{"formula": "TiSc₂SiC", "sg": "P4/mmm", "xc": "PBEsol+DMFT", "largest paramagnetic-state d-shell local moment at long times [μ_B]": 0.286, "maximum instantaneous local moment of a d shell [μ_B]": 1.614, "effective mass enhancement": 1.177}
{"formula": "RbC₂N₂I₃", "sg": "Pmmn", "xc": "LDA", "remark": "doubtful: it includes the strain energy of another functional's geometry", "enthalpy of formation [eV/atom]": -0.1}
{"formula": "NaK₃Rb₂F₆", "sg": "C2", "xc": "LDA", "remark": "doubtful: it includes the strain energy of another functional's geometry", "alloy formation enthalpy from the Immm parent compounds RbNa₂F₃ and RbK₂F₃ [meV/atom]": 12.74}
{"formula": "ordered Ge₀.₅Si₂.₅C", "sg": "Pmm2", "xc": "HSE06", "atomic volume [A^3/atom]": 15}
{"formula": "IrBaSiO₆", "sg": "P312", "case": "-2% uniaxial strain along [11-20]", "xc": "SevenNet-l3i5 (machine-learned potential)", "minimum optical phonon frequency ω_min at the Γ point (imaginary modes negative) [cm-1]": 82.29}
{"formula": "PbSrSO₆", "sg": "P312", "case": "on the lattice of CaPbSO6", "xc": "r2SCAN", "remark": "without LO-TO splitting", "ω_max(Γ) [cm-1]": 761}
{"formula": "ordered Mg₀.₄Hg₀.₄Zn₀.₂S", "sg": "R3m", "xc": "LDA", "harmonic average of the effective mass of holes over crystal directions [m0]": 0.238}
{"formula": "ordered K₀.₅Li₀.₅BeSb", "sg": "P3̄m1", "xc": "PBEsol", "remark": "doubtful", "ε(0)": 14}